Computed values

crystal & symmetry & system & functional & remark & result \\
\hline
F* on Al-terminated Al3Ta(110) with C2H5* preadsorbed at a coverage of 2.9 nm⁻² & - & surface cell area 1.4 nm² & optB88-vdW//rev-vdW-DF2 & the same calculation in rev-vdW-DF2 missed its lab check on clean surfaces & adsorption energy E_ads (negative = bound) -5.44 eV; shift in adsorption energy vs. the clean surface (positive if weaker) 0.15 eV \\
non-crystalline Ga-Zn oxide of metal composition Ga:Zn = 5:1 & - & Ga atom (with a share of the trapped electrons; neighbours O at 1.86, 1.89 and 1.91 Å; nearest metal Ga at 2.40 Å; 1.43 Å from the defect) at an O vacancy with one H 2.2 Å away (charge -1; as H on metal; the missing O was bonded to 2 Ga and 1 Zn; the metals nearest to the vacant site are Ga at 1.4 Å, Ga at 1.6 Å, Zn at 2.4 Å, Ga at 2.7 Å and Zn at 3.1 Å) & r²SCAN & such values missed their lab check; a learned potential made the glass; metals trap two of the electrons; the sign means little, as η is near 1 & ⁷¹Ga quadrupole coupling C_Q (eQV_zz/h) -15.2 MHz; EFG asymmetry parameter η 0.97 \\
clean AlN(10-10) & - & surface Al atom (bonded to 3 N, and to C of the adsorbate; 0.1 Å above the adsorbate-free surface's top heavy atom) beside intact adsorbed AlEt3, surface coverage 1.08 nm⁻² & PBEsol ΔSCF on r2SCAN+rVV10 geometries & its lab check passed, but had no case like this; partly dissociated, with a bond stretched by over 18%; at best metastable, as a reacted form is lower & E_B(Al 2p3/2) − E_B(substrate Al 2p3/2) 0.54 eV \\
hydroxylated monoclinic HfO2(-111), with 2.3 terminal OH and 2.3 bridging OH per nm² & - & reaction O-H* + O-Zr(OH)3* → (O)2Zr(OH)2* + H2O (condensation; following O-H* + ZrCl4 → O-ZrCl3* + HCl and then O-ZrCl3* + H2O → O-ZrCl2(OH)* + HCl and then O-ZrCl2(OH)* + H2O → O-ZrCl(OH)2* + HCl and then O-ZrCl(OH)2* + H2O → O-Zr(OH)3* + HCl; the grafted Zr is bonded to two O and one OH of the surface), 1.31 nm² cell & ωB97M-V//r2SCAN+rVV10 & not checked against measurements & E_rxn to fully separated products 2.20 eV; reaction energy to the separated products at the best site found 1.98 eV; ΔE_rxn (adsorbed products, before desorption) 0.91 eV; energy cost of desorbing the gaseous product from the surface 1.29 eV \\
Si3N4 (amorphous, surface NH2: 4.3 nm⁻², surface NH: 4.3 nm⁻²) & - & etch step (*N)2(*NH)Si(NH2) + HCl(g) → (*N)2(*NH)SiCl + NH3(g) (HCl replacing NH2), at the silicon atom originally bound to nitrogen at 1.71, 1.71, 1.81 and 1.85 Å, with the 1.71 Å bond being cleaved, 1.16 nm² slab model & r2SCAN+rVV10 & a proton is already shared or passed in the adsorbed state; one patch of a glass that a learned potential made; one site of one small amorphous model; the saddle covers only a later part of the step; the surface is metastable, as it has a lower form & zero-point energy correction to the barrier relative to the adsorbed reactant 0.01 eV \\
HCOOH(a) → COOH(a) + H(a) on Ir(111) precovered with 1.9 hexafluoroacetylacetonato ligands/nm² & - & 1.61 nm² cell, hfac: hexafluoroacetylacetonate & RPBE//rev-vdW-DF2 & the clean surface's cell may differ in width & ΔΔE_TS (covered − clean, each vs. gas phase) 0.28 eV \\
W & Im-3m & ordered alloy with Au on 1 of 16 W sites, neutral W15Au cell of symmetry Pm-3m, in tension along [100], other stresses relaxed & r²SCAN & - & length of the most stretched W–W bond at 0% tensile strain 3.214 Å; length of the most stretched W–W bond at 1% tensile strain 3.250 Å; length of the most stretched W–W bond at 2.5% tensile strain 3.306 Å; length of the most stretched W–W bond at 5% tensile strain 3.401 Å; length of the most stretched W–W bond at 7.5% tensile strain 3.498 Å; length of the most stretched W–W bond at 10% tensile strain 3.598 Å \\
hydroxylated α-cristobalite SiO2(101) (single silanols, 4.9 OH/nm²) & - & band of the antisymmetric C-H stretch of CH2 bonded to C and Mo (mixed with the antisymmetric C-H stretch of CH3 bonded to C; one mode per cell) at the reacting site after the step O-MoCl4* + AlEt3 → O-MoEtCl3* + AlEt2Cl (earlier: MoCl5 binds at O-H and loses Cl as HCl), cell area 1.6 nm² & rev-vdW-DF2 & the product may have lower forms & mean length of the bonds involved in the stretch 1.100 Å \\
bare (110)-oriented Mo & - & band of the bend of CH bonded to two C and two Mo (mixed with the C-C stretch of CH bonded to two C and two Mo; C-C stretch of CH bonded to two C and Mo; the 2nd highest in wavenumber of 7 such; one mode per cell) at the reacting site before the step C5H5* + H* → CpH (earlier: CpH dissociates at a bond to H), cell area 1.1 nm² & GGA-PBEsol & not checked against measurements & surface-normal component of the infrared intensity per cell 0.0 km/mol \\
h-BN & P63/mmc & B on N's site next to Be on B's site, at the measured lattice, charge +3, atom: N with 4 B at 1.54 to 1.58 Å, 1.5 Å from the defect & r²SCAN & - & ground-state Bader charge of N -2.25 e; change in N Bader charge relative to the perfect crystal -0.03 e \\
non-crystalline Ga-Zn oxide of metal composition Ga:Zn = 1:2 & - & Ga atom (bonded to 4 O at 1.81 to 1.90 Å), defect-free, melt-quenched sample 7 & HSE06 on r2SCAN geometries & such values missed their lab check; a learned potential made the glass & ⁷¹Ga quadrupole coupling C_Q (eQV_zz/h) -18.2 MHz \\
Cl on O's site in amorphous Ga-Zn oxide (Ga:Zn = 1:5) & - & charge +1, as a chloride ion, with Cl bonded to Ga at 2.18 Å, Zn at 2.42 Å & r²SCAN & a learned potential made the glass & highest harmonic vibrational frequency of the defect atoms (host fixed) 346 cm⁻¹; atoms-in-molecules (AIM) charge on that chlorine atom -0.63 e \\
bare Mo2N(001) in its β phase & - & ordered monolayer of the carboxylic acid C13H26O2 (R-COOH → RCOO* + ½ H2, R = dodecyl), Γ = 5.54 molecules nm⁻², 1/cell & r2SCAN+rVV10 on rev-vdW-DF2 geometries & not checked against measurements; r2SCAN+rVV10's magnetism here may be an artefact & substrate work function before coating 3.81 eV \\
bare tetragonal SrTiO3(001), TiO2-ended & - & ordered monolayer of the thiol C8H18S (R-SH → RS* + H*, R = octyl, H* on a surface anion), Γ = 3.3 molecules nm⁻², 1/cell & rev-vdW-DF2 & this kind of calculation missed its lab check; such tilts were far too large & cant angle of the chains from the surface normal 52 degrees \\
fluorine substituting for oxygen in amorphous gallium zinc oxide with Ga:Zn = 1:1 & - & on a fourfold-coordinated O site with Ga (1.92, 1.96 Å) and Zn (2.00, 2.21 Å) neighbors in the defect-free host & HISS & a learned potential made the glass; not checked against measurements; one site in one model & Fermi level, counted upwards from the conduction band minimum, at which the ion takes two electrons and parts into a neutral O vacancy and a distant ion (charge +1) -0.05 eV \\
gas-phase dissociative electron attachment e⁻ + NbCl4(OiPr) → NbCl3(OiPr) + Cl⁻ & - & - & r2SCAN-D4//ωB97X-D3(BJ) & not checked against measurements & thermodynamic threshold (T = 0 K) -0.11 eV \\
HCHO* → HCO* + H* on ethylbenzene-precovered Ru(0001) (1.3 molecules/nm²) & - & 1.59 nm² cell, PhEt: ethylbenzene & r2SCAN+rVV10//rev-vdW-DF2 & not checked against measurements; an adsorbed state may be short-lived & reaction energy with each species adsorbed separately -0.44 eV \\
Si vacancy with added 3 H near the interface of Si3N4 on Si(001) & - & depth in Si = 3.8 Å, relative to interface 1 & r²SCAN & one site in one model; the defect moves or rebonds away from this site; includes a wider rearrangement of the stack; the carrier is trapped on other atoms nearby; not checked against measurements & E_b relative to 3 free H atoms (positive if bound), at fixed charge q = 0 8.96 eV; E_b relative to 3 isolated H atoms (E_b > 0 if bound), E_F at the valence band maximum of Si 9.06 eV \\
lanthanum and niobium co-doped HfO2, monoclinic P21/c polymorph, 6.25% and 6.25% of cation sites respectively & - & ε_xx = ε_yy = +2% referred to the polar phase's (001) plane, this phase's own lowest-energy orientation, one SQS realization, Hf28La2Nb2O64 & HSE06 on r2SCAN+rVV10 geometries & not checked against measurements & relative energy (polar Pca2_1 film = 0) -74.7 meV per formula unit \\
InAs & - & B_i, q = +1, defect density 1×10²⁰ cm⁻³, RTA at 300 K, without phonon-carrier scattering & r2SCAN + T-matrix and Boltzmann transport & this method missed its lab check on dopants that give free carriers; the defect's scattering is probably a little low; the host's gap nearly or wholly closes in this functional & ν at 50% cumulative κ_L 0.77 THz; phonon mean-free-path threshold below which 50% of heat conduction occurs 280 nm \\
amorphous oxide with a metal composition of In:Ga:Zn = 10:1:1 & - & O atom (bonded to 4 In at 2.13 to 2.32 Å), defect-free, melt-quenched sample 5 & r²SCAN & such values missed their lab check; a learned potential made the glass & ¹⁷O quadrupolar coupling constant C_Q -0.81 MHz; EFG asymmetry parameter η 0.85 \\
GaP & - & Ga_i, spin state with total moment 0 μB for defect charge +1 and 1 μB for defect charge 0 & HSE & one charge is never the lowest (negative U); one vibration describes it poorly; from an extrapolated curve; such barriers missed their lab check, and real ones can be far lower & classical barrier to electron trapping by the defect in charge state +1, from configuration-coordinate curves 0.24 eV; ΔE_b for e⁻ capture (Marcus), initial charge state +1 0.13 eV \\
cleavage of the Si–O bond by HF in water for the Si(OH)2F-OSi(OH)3 cluster model of SiO2 & - & no added explicit water, 1 mol L⁻¹ etchant, alternative associative mechanism to the lowest-lying path found & PBE0-D3(BJ)/SMD//B3LYP-D4 & this method missed its lab check & Δ‡G at 25 °C (greatest increase from the reactants or any preceding local minimum) 102.5 kJ mol⁻¹ \\
zircon-type HfSiO4 & - & nearest-neighbor B_Si–B_Si pair, charge -1, spin 1/2, about C1 symmetry, nucleus: Si with 4 O at 1.62 to 1.63 Å, 3.21 Å from the atom with the most spin & HSE & this charge is never the stable one; the isotropic part lacks core polarization & weakest principal silicon-29 hyperfine coupling 0.12 MHz; ²⁹Si A-tensor principal component of second-largest magnitude 1.15 MHz; largest-magnitude principal component of A(²⁹Si) 1.29 MHz \\
reaction Hf(cyclo[C(CH2)CHCHCHCH])(CH3O)(MeCp)(CH3)* → Hf(CH3O)(MeCp)(CH3)* + cyclo[C(CH2)CHCHCHCH]* on Si-terminated HfSi(210) (axes b < c < a) & - & - & optB88-vdW//rev-vdW-DF2 & the same calculation in rev-vdW-DF2 missed its lab check; an adsorbate's ring lies on the surface, and has nearly left its metal & barrier height from the adsorbed reactant to the transition state 0.53 eV \\
hydrolytic Si–N scission by the acid H3O⁺(aq) in a SiF3-N(SiH3)2 cluster representing silicon nitride & - & 1 M etchant, no further explicit water, associative path & ωB97M-V/C-PCM//B3LYP-D4 & this method missed its lab check; with so few waters the barrier may be far off; ωB97M-V's Si-N barriers are far below those from measured etch rates & Δ‡G at 25 °C (greatest increase from the reactants or any preceding local minimum) 85.5 kJ mol⁻¹; common logarithm of the transition-state theory (TST) rate per bond per second in 1 molar etchant at 25 °C -2.2 \\
vacancy-compensated Mg-doped wurtzite AlN (Mg on 12.5% of cation sites, vacancies on 4.17% of N sites) & - & σ = 0, Al42Mg6N46 SQS (one configuration), homogeneous P reversal, wurtzite → h-BN-like → inverted wurtzite & HSE06 on r2SCAN+rVV10 geometries & - & calculated energy gap (at the transition state) 1.0 eV \\
CuAu-I ordered In0.5Ga0.5As & P-4m2, no. 115 & nearest-neighbor H_i–V_In pair, In and Ga in alternate (001) planes (the real alloy is mostly random), charge -2, Cs symmetry, local vibrational mode: the highest of 3, mainly a stretch of As-H & r²SCAN & - & 1D anharmonic fundamental frequency along this mode 2039 cm⁻¹; first overtone ν_02 (anharmonic) 3959 cm⁻¹; anharmonic fundamental ν_01 after H → D isotopic substitution 1476 cm⁻¹; anharmonic isotopic frequency ratio ν_H/ν_D 1.382; percentage change in wavenumber from harmonic to anharmonic -5.3 % \\
rutile TiO2 & P42/mnm & Os on Ti's site, charge +3, spin 1/2, about D2h symmetry, nucleus: Os with 6 O at 1.84 to 1.88 Å, part of the defect and with the most spin & DD-PBE0 on HSE06 geometries & - & Voronoi spin population of the atom 0.647 electrons \\
α-Al2O3 & R-3c, no. 167 & Ru_Al, charge 0, spin 1/2, about C3 symmetry, nucleus: Ru with 6 O at 2.00 to 2.03 Å, part of the defect and with the most spin & HSE & transition-metal guests' couplings missed their lab check; the orbital term is left out, and may be large & smallest-magnitude principal value of the ¹⁰¹Ru hyperfine tensor 6.48 MHz; intermediate-magnitude principal value of the ¹⁰¹Ru hyperfine tensor 110 MHz; largest-magnitude principal value of the ¹⁰¹Ru hyperfine tensor 110 MHz; core-polarization contribution to the ¹⁰¹Ru Fermi-contact hyperfine term 21.4 MHz \\
the reaction Ru(acac)2(CO)2* → Ru(acac)(CO)2* + acac* on Al-terminated RuAl(100) & - & acac: acetylacetonate & rev-vdW-DF2 & the barrier may be far too high, as the path may not begin at the reactant's lowest pose & ΔE_ZPE‡ for the forward reaction -0.03 eV \\
adsorbate-free Ni (111) facet & - & surface Ni atom (bonded to H and 9 Ni, and to S of the adsorbate; 0.1 Å above the adsorbate-free surface's top heavy atom) beside reacted EtSH (split into C2H5S (on Ni) and H (on Ni)), surface coverage 1.20 nm⁻² & r2SCAN ΔSCF on r2SCAN+rVV10 geometries & its lab check passed, but had no case like this; its calibration, in a metal, may not carry over; other products may be lower; about the mean of a spin-split line & Ni 2p3/2 binding energy (referenced to the Fermi level, calibrated to one measured line) 852.39 eV \\